DFT results

DD-r2SCANH run on CdZn5SSe5 in P3m1, In substituting for Zn (site 1 of 5), 1 in 15 finished: calculated widest DOS gap near the Fermi level EF = 1.693 eV, calculated energy gap between occupied and unoccupied states = 0.000 eV
AM05 run on La6O12Sn in R-3, neutral La interstitial (La_i), simulation box of 38 atoms finished: DOS within ~0.4 eV of EF = 0.760 states/eV per atom